At the DFT-HSE06 level, Cs3RbAu2P2 (Pm) (+3% biaxial strain in the (001) plane, other dimensions held) shows a calculated direct gap E_g,dir of 1.421 eV.

At the PBEsol+D3(BJ) level, C2F6S (P2_1/m, No. 11) (at 4 GPa) shows a calculated direct gap E_g,dir of 4.666 eV.